Task: estimate the DD-PBE0 on HSE06 geometries result for S on O's site next to a vacancy of O in wurtzite ZnO (P63mc) (charge +1, spin 1/2, about Cs symmetry, nucleus: S with 4 Zn at 2.24 to 2.30 Å, part of the defect, 2.24 Å from the atom with the most spin) (remark: this charge is never the stable one).
Answer: quadrupole coupling constant (QCC) eQV_zz/h for sulfur-33 -5.85 MHz and Voronoi atomic spin population ρ 0.047 electrons